DFT results

compound & symmetry & system & theory & remark & result \\
\hline
Zr2AsN & P4/mmm & - & PBEsol & without LO-TO splitting & highest zone-center phonon frequency 358 cm⁻¹ \\
CaCu2Au2Al8 & C2/m & - & HLE17 & - & density of states within about 0.4 eV of the Fermi level 0.255 states/eV per atom \\
TiNi5Cu2 & I4/mmm & - & r²SCAN+rVV10 & - & density of states within about 0.2 eV of the Fermi level 0.678 states/eV per atom \\
Cs2RbAsF6 & Fm-3m, #225 & (110)-oriented surface, 6.6 Å film & HSE06 & - & calculated band gap 5.11 eV \\
RuIr & P-6m2, #187 & (11-20)-oriented surface, 6.8 Å film & rev-vdW-DF2 & - & work function 4.86 eV \\
Rh5Sn & Cmmm, #65 & - & SevenNet-l3i5 (machine-learned potential) & - & lowest optical phonon at the zone centre (negative if imaginary) 74.50 cm⁻¹ \\
Cu4Cd2HfSnS8 & Amm2 & - & HSE06 & - & calculated band gap 1.70 eV \\
MgHf4In5 & P4/mmm & (101) surface, 12.2 Å film & r2SCAN & - & density of states within about 0.2 eV of the Fermi level 0.681 states/eV per atom \\
LaCo2As2 & I4/mmm & (101) surface, 11.2 Å film & PBEsol & - & work function 4.50 eV \\
RbMnO4 & Pnma & (001) surface, 3.8 Å film & r2SCAN & - & calculated band gap 2.43 eV \\
FeRhCo2 & I-4m2, #119 & Ni_{Rh} defect, 1 in 8 & PBEsol+DMFT & - & largest lasting moment of a d shell in the paramagnet 2.161 μB; largest instantaneous moment of a d shell 2.585 μB \\
Sc2TiNbGe2 & P-4m2 & (001) surface, 14.6 Å film & TASK & - & work function 2.08 eV \\
L12 Pt3Sn & - & In_{Pt} defect, 1 in 24 & HSE06 & - & density of states within about 0.4 eV of the Fermi level 0.246 states/eV per atom \\
HfRhSn & P-62c & neutral Sn-on-Rh antisite (9-fold site), 36-atom cell & r²SCAN-L & - & density of states within about 0.4 eV of the Fermi level 0.472 states/eV per atom \\
Zr2InAl & P4/mmm & - & PET-OMAD-S (machine-learned potential) & - & formation energy -0.44 eV per atom \\
MgAuCu2 & P4/mmm, #123 & V_{Cu}⁰ defect, 32-atom cell & PBEsol & - & density of states within about 0.4 eV of the Fermi level 0.311 states/eV per atom \\
AlB2N2P & I-4m2 & (100) surface, 7.4 Å film & HSE06 & - & ionization potential 4.87 eV \\
Zr2Co3Si4 & Cmce, #64 & - & LDA & - & density of states within about 0.4 eV of the Fermi level 0.569 states/eV per atom \\
YRh2Zn4 & P42/mnm, #136 & (100)-oriented surface, 11.0 Å film & PBEsol & - & work function 4.18 eV \\
A15 Nb3Te & - & Sc_{Nb} defect, 1 in 24 & HSE06 & - & substitution energy 0.02 eV \\
M-yttrium orthoniobate & - & Se_{Nb} defect, 1 in 4 & HSE06 & - & lattice constant a 7.015 Å; lattice constant b 11.02 Å; lattice constant c 5.056 Å; mean distance from the doped site to its 4 nearest neighbours 1.784 Å; change in volume per atom 0.178 % \\
Ge8SnSe7 & Pm, #6 & middle pair & LDA & doubtful: it includes the strain energy of another functional's geometry & interaction energy of the pair (negative for attraction) -1.312 eV \\
CuSn2 & Pnma & (001) surface, 17.6 Å film & HISS+SOC & - & density of states within about 0.2 eV of the Fermi level 0.322 states/eV per atom \\
HfTiMnRh & P4mm & (110) surface, 8.7 Å film & r²SCAN+rVV10 & doubtful & density of states within about 0.2 eV of the Fermi level 0.574 states/eV per atom; spin polarisation near the Fermi level -31.40 %; largest spin moment on one atom 3.450 μB \\